First-principles data

Crystal	Symmetry	Functional	Remark	InAl₅N₆–InB₅N₆ mixing energy (Cm endmembers as reference) [meV atom⁻¹]
monoclinic Al₂InB₃N₆	Cm	DFT (PBE)	doubtful: it includes the strain energy of another functional's geometry	241.1